Simulation summary

| crystal | system | method | quadrupole coupling eQVzz/h of ⁷³Ge [MHz] | net spin on the atom (in its Voronoi cell) [electrons] |
|---|---|---|---|---|
| alpha-quartz GeO2 | vacancy–vacancy defect pair (Vac_{Ge}–Vac_{O}), charge +1, spin 1/2, about C1 symmetry, nucleus: Ge with 4 O at 1.70 to 1.92 Å, part of the defect, 4.25 Å from the atom with the most spin | DD-PBE0 on HSE06 geometries | -70.0 | 0.000 |